First-principles data

r2SCAN meta-GGA gives the F-Ge pair (F_C–Ge_Si) in 4H-carborundum (P63mc, no. 186) (4H, q = +3, C site (4 × Si at 1.88–1.90 Å) + Si site (4 × C at 1.89–1.90 Å)) (remark: such values missed their lab check) an initial-state ΔBE(C 1s) vs. defect-free crystal (single atom at r = 2.3 Å from defect center) of 1.60 eV, an initial-state chemical shift of the C 1s binding energy with respect to the defect-free host, averaged over 2 atoms located 2.4 Å from the center of the defect of 1.66 eV, an initial-state ΔBE(Si 2p) vs. defect-free crystal (single atom at r = 2.6 Å from defect center) of 2.13 eV, an initial-state chemical shift of the Si 2p binding energy with respect to the defect-free host, averaged over 2 atoms located 2.8 Å from the center of the defect of 2.08 eV, an initial-state chemical shift of the C 1s binding energy with respect to the defect-free host, averaged over 2 atoms located 3.2 Å from the center of the defect of 1.29 eV and an initial-state chemical shift of the C 1s binding energy with respect to the defect-free host, averaged over 2 atoms located 3.3 Å from the center of the defect of 1.51 eV.